Computed values

Formula & Symmetry & System & Functional & Remark & Result \\
\hline
Ti4AuAsC2 & P-6m2 & using the Ti4AuAsN2 cell parameters & r2SCAN & - & density of states within about 0.2 eV of the Fermi level 0.655 states/eV per atom \\
Mo2CP & P63/mmc & - & PBEsol & - & volume 12 Å³ per atom \\
YSc2GaN & P4/mmm & - & SevenNet-l3i5 (machine-learned potential) & - & bulk modulus 99 GPa \\
Pb4CdS5 & I4/m & - & PBEsol & doubtful & mean electronic relative permittivity 15.63; long-wavelength refractive index (mean over directions) 3.953 \\